Calculated properties

Q: What does r²SCAN give for YFeSi3 in I4mm?
A: The partial DOS of Y 4d states at E_F per eV and Y atom is 0.24, the partial DOS of Fe 3d states at E_F per eV and Fe atom is 0.83 and the partial DOS of Si 3p states at E_F per eV and Si atom is 0.17.

Task: estimate the r²SCAN result for Ru2MnGe in P4/mmm.
Answer: average volume of ruthenium atoms by Bader partitioning 15.7 Å^3, average volume of manganese atoms by Bader partitioning 9.7 Å^3 and average volume of germanium atoms by Bader partitioning 12.2 Å^3